Calculated properties

LiLaSn<sub>2</sub> [Cmcm, orthorhombic], r2SCAN structure, axes c < a < b by PBEsol -> ρ₀λ product along a (constant mean free path approximation) 24.5 ×10⁻¹⁶ Ω m², ρ₀λ product along b (constant mean free path approximation) 72.6 ×10⁻¹⁶ Ω m², ρ₀λ product along c (constant mean free path approximation) 24.1 ×10⁻¹⁶ Ω m², ρ<sub>0λ</sub> from the directionally averaged conductivity in the constant-mean-free-path approximation 31.2 ×10⁻¹⁶ Ω m²
beta′-MgAg by LAK (remark: not checked against measurements) -> ρ₀λ product (constant mean free path approximation) 9.22 ×10⁻¹⁶ Ω m²
V<sub>2</sub>GeC MAX phase, r2SCAN structure by r²SCAN -> ρ₀λ product along a (constant mean free path approximation) 11.6 ×10⁻¹⁶ Ω m², ρ₀λ product along c (constant mean free path approximation) 11.1 ×10⁻¹⁶ Ω m², ρ<sub>0λ</sub> from the directionally averaged conductivity in the constant-mean-free-path approximation 11.4 ×10⁻¹⁶ Ω m²
Li<sub>3</sub>Al<sub>2</sub> [R-3m, rhombohedral], r2SCAN structure by PBEsol -> ρ₀λ product along a (constant mean free path approximation) 15.9 ×10⁻¹⁶ Ω m², ρ₀λ product along c (constant mean free path approximation) 18.8 ×10⁻¹⁶ Ω m², ρ<sub>0λ</sub> from the directionally averaged conductivity in the constant-mean-free-path approximation 16.8 ×10⁻¹⁶ Ω m²
YRhGe [Pnma, orthorhombic], r2SCAN structure, axes b < a < c by HSE06 -> ρ₀λ product along a (constant mean free path approximation) 33.0 ×10⁻¹⁶ Ω m², ρ₀λ product along b (constant mean free path approximation) 18.5 ×10⁻¹⁶ Ω m², ρ₀λ product along c (constant mean free path approximation) 29.5 ×10⁻¹⁶ Ω m², ρ<sub>0λ</sub> from the directionally averaged conductivity in the constant-mean-free-path approximation 25.4 ×10⁻¹⁶ Ω m²
Rh<sub>2</sub>Si [Pnma, orthorhombic] by RPBE (remark: not checked against measurements) -> ρ₀λ product along a (constant mean free path approximation) 15.5 ×10⁻¹⁶ Ω m², ρ₀λ product along b (constant mean free path approximation) 16.4 ×10⁻¹⁶ Ω m², ρ₀λ product along c (constant mean free path approximation) 11.3 ×10⁻¹⁶ Ω m², product of bulk resistivity and electron mean free path, averaged over current directions, with constant mean free path 14.0 ×10⁻¹⁶ Ω m²
Zr<sub>2</sub>Al [I4/mcm, tetragonal], r2SCAN structure by LAK -> ρ₀λ product along a (constant mean free path approximation) 16.4 ×10⁻¹⁶ Ω m², ρ₀λ product along c (constant mean free path approximation) 10.1 ×10⁻¹⁶ Ω m², ρ<sub>0λ</sub> from the directionally averaged conductivity in the constant-mean-free-path approximation 13.6 ×10⁻¹⁶ Ω m²
NbCoSi [Pnma, orthorhombic], r2SCAN structure, axes b < a < c by r2SCAN+SOC -> ρ₀λ product along a (constant mean free path approximation) 65.7 ×10⁻¹⁶ Ω m², ρ₀λ product along b (constant mean free path approximation) 35.9 ×10⁻¹⁶ Ω m², ρ₀λ product along c (constant mean free path approximation) 46.8 ×10⁻¹⁶ Ω m², ρ<sub>0λ</sub> from the directionally averaged conductivity in the constant-mean-free-path approximation 46.6 ×10⁻¹⁶ Ω m²
LuCu2 [Imma], r2SCAN structure, axes a < b < c by LAK -> ρ₀λ product along a (constant mean free path approximation) 7.95 ×10⁻¹⁶ Ω m², ρ₀λ product along b (constant mean free path approximation) 13.7 ×10⁻¹⁶ Ω m², ρ₀λ product along c (constant mean free path approximation) 14.9 ×10⁻¹⁶ Ω m², ρ<sub>0λ</sub> from the directionally averaged conductivity in the constant-mean-free-path approximation 11.3 ×10⁻¹⁶ Ω m²
Pt<sub>3</sub>Al [I4/mcm, tetragonal], r2SCAN structure by r2SCAN+SOC (remark: the lattice has imaginary phonons at 295 K in one or more functionals) -> ρ₀λ product along a (constant mean free path approximation) 12.5 ×10⁻¹⁶ Ω m², ρ₀λ product along c (constant mean free path approximation) 16.0 ×10⁻¹⁶ Ω m², ρ<sub>0λ</sub> from the directionally averaged conductivity in the constant-mean-free-path approximation 13.5 ×10⁻¹⁶ Ω m²
Au<sub>2</sub>Al [Pnma, orthorhombic], r2SCAN structure, axes b < a < c by PBEsol -> ρ₀λ product along a (constant mean free path approximation) 14.4 ×10⁻¹⁶ Ω m², ρ₀λ product along b (constant mean free path approximation) 11.8 ×10⁻¹⁶ Ω m², ρ₀λ product along c (constant mean free path approximation) 21.7 ×10⁻¹⁶ Ω m², ρ<sub>0λ</sub> from the directionally averaged conductivity in the constant-mean-free-path approximation 15.0 ×10⁻¹⁶ Ω m²
LuIr<sub>3</sub>B<sub>2</sub> [P6/mmm, hexagonal], r2SCAN structure by PBEsol -> ρ₀λ product along a (constant mean free path approximation) 25.6 ×10⁻¹⁶ Ω m², ρ₀λ product along c (constant mean free path approximation) 8.44 ×10⁻¹⁶ Ω m², ρ<sub>0λ</sub> from the directionally averaged conductivity in the constant-mean-free-path approximation 15.3 ×10⁻¹⁶ Ω m²